With MACE-MPA-0 (machine-learned potential), we obtain for Zn3SnHg2S6 (P1) a lowest optical phonon at the zone centre (negative if imaginary) of 30.71 cm⁻¹.
With HSE06+D3(BJ), we obtain for C13H17I2N5O2Pt (P-1) a computed smallest direct gap of 2.879 eV and a hole mass (harmonic mean over directions) of 4.791 m_e.
With MACE-MPA-0 (machine-learned potential), we obtain for KVSe2 (P63/mmc) an elastic constant C44 of 24.54 GPa, a Poisson's ratio (Hill average) of 0.247, a longitudinal speed of sound in a polycrystal of 4.177 km/s, a transverse speed of sound in a polycrystal of 2.423 km/s and an elastic Debye temperature of 280.4 K.
Calculations on In2ZrSnF10 (C2/m) with PBEsol yield a computed band gap of 2.46 eV.
Calculations on Y3Pd2Al (P4/mmm) with WC yield a density of states within about 0.2 eV of the Fermi level of 0.641 states/eV per atom.
With HSE06, we obtain for LaTaN2O (Fmmm) (+1.5% equibiaxial strain in (100)) a lattice constant a of 7.821 Å, a lattice constant b of 8.122 Å, a lattice constant c of 8.366 Å, a density of 9.095 g/cm³, a mean distance to the nearest neighbour of 2.151 Å and a shortest distance from O to its first shell of neighbours of 2.018 Å.
With PBEsol, we obtain for CaSb2RuO6 (R3) (-1.5% axial strain in the [0001] direction) a net moment of 0.20 μB per atom.
Calculations on rock-salt InAs (Fm-3m) with LDA yield a density of states within about 0.2 eV of the Fermi level of 0.541 states/eV per atom and a mean Fermi velocity of 8.885 10⁵ m/s.
With HSEsol, we obtain for Sr2NiWO6 (I4/m) (-2% uniaxial strain along [001]) a net moment of 0.20 μB per atom.
Calculations on Ag2Te3 (Fdd2) (+1.8% shear, axes [001] and [100]) with optB88-vdW yield a density of states within about 0.2 eV of the Fermi level of 0.066 states/eV per atom.
Calculations on MoCo3 (Pmmn) with PBEsol yield a net moment of 0.30 μB per atom.
With PET-OMat-S (machine-learned potential), we obtain for VCo2 (Immm) a lowest optical phonon at the zone centre (negative if imaginary) of 145.8 cm⁻¹.